Calculations on the (100) surface of orthorhombic Al$_2$GaPAs$_2$ in Imm2 (film thickness 7.9 Å) with DFT (PBEsol) yield a calculated E$_{gap}$ of 1.04 eV. With hybrid DFT (HSE06), we obtain for monoclinic Si$_2$GeN$_4$ in P2$_1$/m a calculated smallest direct gap of 5.067 eV. Calculations on monoclinic ZrGeSi$_4$N$_8$ in Pm with DFT (PBE) yield a CBM effective mass of 0.76 mₑ. Calculations on Fe5Rh2Pd3 in P4/mmm with PET-OMat-S (machine-learned potential) yield a volume per atom of 13.6 Å3/atom. With r²SCAN+rVV10, we obtain for TiRuO4 in Cmmm a calculated E$_{gap}$ of 0.00 eV. Calculations on a thin (0001)-oriented layer of Li$_3$Bi (thickness t ≈ 8 Å) with DFT (r2SCAN) yield an ionization potential (IP) of 3.16 eV. With DFT (PBEsol), we obtain for the (11-20) surface of rhombohedral K$_4$ZnP$_2$ in R-3m (film thickness 5.6 Å) a specific surface energy of 0.26 J m⁻². As measured, Fe (α (bcc), Im-3m) has a mean surface energy of 2.2 J/m². With DFT (PBE), we obtain for the (110) surface of bcc Fe in Im-3m (17.7 Å film) (remark: doubtful: it includes the strain energy of another functional's geometry) a specific surface energy of 2.66 J m⁻².